When bulk GeS2 (amorphous, glass) is measured, the optical gap is 3.2 eV (approximate). We ran HSE06 on a (0 1 0) slab of GeS2 in #43 (20.7 Å film) and found that its calculated energy band gap is 2.7 eV.
When MgCoNi2N in #123 is calculated with PBEsol, the cell volume per atom is 11 Å^3/atom.
When a (1 0 0) slab of ScTiN in #62 (8.0 Å film) is calculated with PBEsol (remark: doubtful: the cells may differ in a second way, such as a distortion that only some of them made, so their differences needn't come from the stated change), the surface energy γ is 1.9 J m⁻².
When a V_Cl^{0} center in CsCdTlCl6 in #149 (27-atom cell, from the pure elements) is calculated with SevenNet-l3i5 (machine-learned potential), the energy of formation is 0.6 eV.